When a titanium-on-niobium substitution (Ti_Nb) (6-fold site) in LuAlNb2O8 (P1) (1 in 6) is calculated with N12 (remark: doubtful: it includes the strain energy of another functional's geometry), the ΔE_sub is 2.02 eV.

When a neutral vacant silicon site (Va_Si) in Ge5Si (C2) (48-atom cell) is calculated with HSE06 hybrid DFT, the theoretical largest E_g near the Fermi energy is 0.380 eV and the theoretical energy of the lowest unoccupied state relative to the highest occupied state is 0.380 eV.

When ordered Hf0.5Ti4.5Ge3 (P312) is calculated with optB86b-vdW, the DOS near E_F (about ±0.4 eV) is 0.778 states/eV per atom.

When a neutral Pd vacancy (next to 2 Au and 10 Pd) in Pd8Au (I4/mmm) (27-atom cell) is calculated with r2SCAN meta-GGA, the average outward breathing displacement of the defect's nearest neighbours is -0.039 Å and the maximum change in position of a host atom is 0.066 Å.

When SrAgTaS4 (P21/m) is calculated with r2SCAN meta-GGA, the E_form is -1.26 eV atom⁻¹.

We ran DFT (PBEsol) on Sn substituting for Sb in ScSbO4 (I41md) (1 in 4) and found that its ΔE_sub is 0.96 eV.

When a neutral vacant tungsten site (Va_W) (next to 8 W) in TaW5Mo2 (I4/mmm) (32-atom cell, from the pure elements) is calculated with PET-MAD-S 1.6 (machine-learned potential), the energy of formation is 3.74 eV.

When Y6Cu6InGe2 (C2/m) is calculated with AM05 (remark: doubtful: it includes the strain energy of another functional's geometry), the E_form is -0.42 eV atom⁻¹.

We ran HSE12s on the (010) facet of ordered In0.2Ga0.8As (Cm) (8.1 Å film) and found that its electron affinity is 3.76 eV.

When a barium-on-cesium substitution (Ba_Cs) in Cs2AgCuBr6 (I4/mmm) (12.5% Ba) is calculated with HSE06 hybrid DFT (remark: doubtful: the k-mesh, or the interpolation on it, may be too coarse), the theoretical largest E_g near the Fermi energy is 1.835 eV.

We ran vdW-DF-cx on Ti2Mo5 (R-3m) and found that its DOS near E_F (about ±0.4 eV) is 0.790 states/eV per atom.

We ran r2SCAN+D4 on a neutral vacant fluorine site (Va_F) in AgCuF6 (P312) (24-atom cell, from the pure elements) and found that its energy of formation is 1.65 eV.